compound & symmetry & method & result \\
\hline
ordered NaSi0.5Ge0.5H3 & Pm & MACE-MPA-0+D3(BJ) (machine-learned potential) & G_H 9.49 GPa; isotropic Young's modulus in the Voigt–Reuss–Hill (VRH) scheme 24.64 GPa; ν_H 0.298; longitudinal wave speed c_L in a polycrystal 4.115 km s⁻¹; aggregate shear-wave velocity V_S 2.206 km s⁻¹; Debye temperature Θ_D from the average sound velocity 311.9 K \\
wurtzite BeTe & P63mc & r2SCAN meta-GGA & G_H 42.22 GPa; isotropic Young's modulus in the Voigt–Reuss–Hill (VRH) scheme 102.4 GPa; C11 120.6 GPa; C12 34.26 GPa; C13 21.37 GPa; C33 140.2 GPa \\
TlCdFCl2 & P2_1/m & rVV10 & G_H 8.75 GPa; isotropic Young's modulus in the Voigt–Reuss–Hill (VRH) scheme 23.38 GPa; ν_H 0.335 \\
Pt4Pd5Au3 & Cm & PET-OMAD-S (machine-learned potential) & G_H 46.00 GPa; isotropic Young's modulus in the Voigt–Reuss–Hill (VRH) scheme 128.3 GPa; highest Γ-point phonon frequency of the simulation cell 211.2 1/cm; excess enthalpy over a mechanical mixture of P-3m1 PtPd2 and P-3m1 PtAu2 -26.64 meV/atom; ν_H 0.395; longitudinal wave speed c_L in a polycrystal 3.909 km s⁻¹ \\
ordered Mg0.5Cd0.25Zn0.25Se & P3m1 & PET-OMat-S (machine-learned potential) & G_H 17.34 GPa; isotropic Young's modulus in the Voigt–Reuss–Hill (VRH) scheme 46.27 GPa; C11 70.75 GPa; C12 37.10 GPa; C13 30.74 GPa; C33 80.68 GPa \\
LaCuRhGe2 & I-4m2 & PET-OMat-S (machine-learned potential) & G_H 40.86 GPa; isotropic Young's modulus in the Voigt–Reuss–Hill (VRH) scheme 107.7 GPa; C11 152.8 GPa; C12 57.96 GPa; C13 81.80 GPa; C33 138.7 GPa \\
ordered Zn1.5Cd0.5InPN4 & P1 & GGA-PBEsol & G_H 77.50 GPa; isotropic Young's modulus in the Voigt–Reuss–Hill (VRH) scheme 201.7 GPa; highest Γ-point phonon frequency of the simulation cell 909.4 1/cm; excess enthalpy over a mechanical mixture of Pmn21 Zn2InPN4 and Pmn21 Cd2InPN4 11.45 meV/atom; ν_H 0.301; longitudinal wave speed c_L in a polycrystal 6.616 km s⁻¹ \\
ordered HgS0.5Se0.5 & I-42d & Stillinger-Weber (force field) & G_H 21.31 GPa; isotropic Young's modulus in the Voigt–Reuss–Hill (VRH) scheme 57.10 GPa; C11 80.65 GPa; C12 48.62 GPa; C13 48.75 GPa; C33 80.75 GPa \\